DFT results

reaction H2* → 2 H* on Mo(110) precovered with 1.1 PhEt per nm², 1.75 nm² cell, PhEt: ethylbenzene | rev-vdW-DF2 (remark: this method missed its lab check on clean surfaces' barriers; it may split as it lands) | energy barrier for the surface reaction from the adsorbed initial state: 0.06 eV
CH₃C(O)NC(ads) → CH₂C(O)NC(ads) + H(ads) on the Ni(111) surface | RPBE//rev-vdW-DF2 | energy barrier for the surface reaction from the adsorbed initial state: 1.87 eV
reaction CHCHCHCHC* → CHCHCHCH* + C* on the Si-terminated tetragonal MoSi₂(112) surface | r2SCAN+rVV10//rev-vdW-DF2 (remark: the same calculation in rev-vdW-DF2 missed its lab check; the surface itself rearranges; the barrier may be too low, as DFT didn't follow the whole path; the saddle is mainly another motion than the bond's breaking) | energy barrier for the surface reaction from the adsorbed initial state: 2.61 eV
scission of surface-bound SiCl₂CH₃ into surface-bound CH₃ and SiCl₂ on the Ni/Si termination of NiSi(111) | rev-vdW-DF2 (remark: this method missed its lab check) | energy barrier for the surface reaction from the adsorbed initial state: 0.95 eV